{"formula": "rhombohedral W₂Ti₂C₃", "sg": "R3m", "case": "Nb substitutional on Ti (3-fold site), on 1 of 8 sublattice sites", "xc": "vdW-DF3-opt1", "mean density of states in a window of roughly ±0.4 eV centred on E_F [states/eV per atom]": 0.430}
{"formula": "tetragonal Cu₃NiSc₄", "sg": "P4/mmm", "xc": "vdW-DF3-opt2", "mean density of states in a window of roughly ±0.4 eV centred on E_F [states/eV per atom]": 0.801}
{"formula": "orthorhombic Ga₃AgCa", "sg": "Fmm2", "xc": "v2-sregTM", "mean density of states in a window of roughly ±0.4 eV centred on E_F [states/eV per atom]": 0.338}
{"formula": "W3Mo5N4", "sg": "Pmm2", "case": "neutral W vacancy (site 1 of 3), 24-atom cell", "xc": "AM05", "mean density of states in a window of roughly ±0.4 eV centred on E_F [states/eV per atom]": 0.555}
{"formula": "Pt3Ni3Ge4", "sg": "Amm2", "case": "neutral Ge vacancy (next to 4 Ni and 4 Pt), 30-atom cell", "xc": "AM05", "mean density of states in a window of roughly ±0.4 eV centred on E_F [states/eV per atom]": 0.452}
{"formula": "tetragonal PdRh₃", "sg": "P4/mmm", "xc": "r2SCAN+SOC", "mean density of states in a window of roughly ±0.4 eV centred on E_F [states/eV per atom]": 1.421}
{"formula": "rhombohedral ordered Sn₀.₆Ge₀.₁Si₀.₃", "sg": "R3m", "case": "neutral Sn vacancy (site 1 of 6), periodic cell with 30 atoms", "xc": "GGA-PBEsol", "remark": "doubtful: it relaxed to a cell whose proportions differ from the given one's by over 8%", "mean density of states in a window of roughly ±0.4 eV centred on E_F [states/eV per atom]": 0.268}
{"formula": "Sr3CaRh8", "sg": "Cm", "case": "neutral Sr vacancy (next to 3 Ca, 12 Rh and 1 Sr), 36-atom cell", "xc": "r2SCAN+D3(BJ)", "remark": "doubtful: the average over energy may be far from the value at the Fermi level itself, and can even change the other way", "mean density of states in a window of roughly ±0.4 eV centred on E_F [states/eV per atom]": 1.053}
{"formula": "trigonal In₃Pt₂", "sg": "P3̄m1", "xc": "OFR2", "mean density of states in a window of roughly ±0.4 eV centred on E_F [states/eV per atom]": 0.253}
{"formula": "B20 AlPt", "case": "Cr substitutional on Pt, on 1 of 32 sublattice sites", "xc": "r²SCAN", "mean density of states in a window of roughly ±0.4 eV centred on E_F [states/eV per atom]": 0.167, "spin polarization ratio near the Fermi energy [%]": 1.35, "net spin magnetisation per cell [Bohr magnetons]": 4.703, "highest spin moment of any atom [Bohr magnetons]": 3.663}
{"formula": "tetragonal ZrScN₂", "sg": "P4/mmm", "xc": "HSE", "remark": "doubtful", "mean density of states in a window of roughly ±0.4 eV centred on E_F [states/eV per atom]": 0.194}
{"formula": "monoclinic Zr₃GeSi", "sg": "C2/m", "xc": "r2SCAN+SOC", "mean density of states in a window of roughly ±0.4 eV centred on E_F [states/eV per atom]": 0.684}
{"formula": "SrInN", "sg": "P4/nmm", "xc": "SCAN", "mean density of states in a window of roughly ±0.4 eV centred on E_F [states/eV per atom]": 0.157}
{"formula": "orthorhombic CSn₂Pb", "sg": "Pmn2₁", "xc": "rev-vdW-DF2", "mean density of states in a window of roughly ±0.4 eV centred on E_F [states/eV per atom]": 0.406}
{"formula": "orthorhombic AlAuLa", "sg": "Imm2", "case": "neutral La vacancy (12-fold site), periodic cell with 24 atoms", "xc": "HSE", "mean density of states in a window of roughly ±0.4 eV centred on E_F [states/eV per atom]": 0.492}
{"formula": "Sr3Al2SnGe", "sg": "Imm2", "case": "neutral Al-on-Sn antisite, 35-atom cell", "xc": "r²SCAN", "mean density of states in a window of roughly ±0.4 eV centred on E_F [states/eV per atom]": 0.285}